First-principles data

compound  symmetry  functional  remark  volume [Å³ per atom]
cubic La2TiVO6  Fm-3m, No. 225  PBEsol  doubtful  11.7